Computed values

a-InGaZnO₄ (cooling rate 270 K/ps), O atom (neighbours Zn at 1.93 Å (which has 4 O), Zn at 2.05 Å (4 O), In at 2.18 Å (6 O), In at 2.39 Å (6 O); 2.59 Å from the defect) at an O vacancy (charge 0; the missing O was bonded to 1 In, 1 Ga and 2 Zn; nearest metals Ga at 1.5 Å, Zn at 1.8 Å, In at 2.3 Å, Zn at 2.6 Å and Ga at 3.4 Å) by r2SCAN meta-GGA (remark: such values missed their lab check; a learned potential made the glass; the structure isn't a minimum in HSE06; includes a lasting rearrangement of the glass; the sign means little, as η is near 1) → ¹⁷O quadrupole coupling constant (C_Q) -1.33 MHz, EFG asymmetry parameter η 0.91